Computed values

AgCu₃, (110) slab, ~8 Å thick ({100} of the parent cubic lattice), outermost Ag replaced by In
functional: HSE03
computed band gap: 0.0 eV